HSE06 predicts that Mn on Ga's site next to Si on Ga's site in wurtzite GaN in P63mc (charge 0, spin 5/2, about Cs symmetry, nucleus: Ga with 4 N at 1.90 to 1.96 Å, 3.19 Å from the atom with the most spin, mean of 2 alike) has a ⁶⁹Ga quadrupolar coupling constant CQ of -11.3 MHz, an asymmetry parameter of the electric-field-gradient (EFG) tensor of 0.37, a spin density integrated over the atom's Voronoi cell of 0.010 electrons, a site-projected net spin of s character (PAW sphere) of 0.002 electrons, a spin-up minus spin-down p occupation in the atom's PAW sphere of 0.003 electrons and an integrated d spin density inside the atomic PAW sphere of 0.003 electrons.

DD-PBE0 on HSE06 geometries predicts that a Sr dopant on a Ga site in β-gallium oxide (charge 0, spin 1/2, on the Ga site with 6 O at a mean 2.00 Å, about C1 symmetry, nucleus: Ga with 6 O at 1.93 to 2.08 Å, 3.25 Å from the atom with the most spin) (remark: a lower, rearranged state exists) has a ⁶⁹Ga quadrupolar coupling constant CQ of 9.44 MHz and a spin density integrated over the atom's Voronoi cell of -0.003 electrons.